Computed values

Crystal	Symmetry	Theory	Result
AlAuPd$_2$	P4/mmm	r²SCAN	volume 15.1 Å³ per atom
Mn$_2$Te$_3$	P2$_1$/m	r²SCAN	Te-site μ$_{spin}$ magnitude (incl. SOC) 0.13 μB; total spin moment (SOC included) 8.05 μB per formula unit
Zn$_2$Ag$_6$La	P4/mmm	r²SCAN	hyperbolic spectral bandwidth Δ(ħω) 0.00 eV; mean ε2 over 800–2500 nm (interband only, no Drude term) 60
K$_2$GeO$_3$	Cmc2$_1$	r²SCAN with spin–orbit coupling	VB spin splitting 0.00 meV; spin-splitting energy ΔE (CB) 0.00 meV
Mn$_{13}$Si$_2$	P-1	r²SCAN	average QTAIM atomic volume of Mn 12.6 Å³; average QTAIM atomic volume of Si 16.2 Å³
Pd$_2$La$_2$GeP	P-6m2	r²SCAN	Re(ε) at 633 nm 2.5; ε$_2$ at 633 nm 13
ordered V$_3$In$_{0.5}$Ga$_{0.5}$	Pm-3	r²SCAN	average QTAIM atomic volume of V 13.3 Å³; average QTAIM atomic volume of In 21.3 Å³; average QTAIM atomic volume of Ga 18.8 Å³
InLa$_4$Sb$_2$	I-42d	r²SCAN+rVV10	net spin moment 0.09 Bohr magnetons per atom